DFT results

SrVMnP2 [I-4m2] | HSE06 (remark: doubtful) | DOS within ~0.2 eV of EF 0.148 states/eV per atom | spin polarisation near the Fermi level -99.64 % | max. atomic spin moment ms 3.757 μB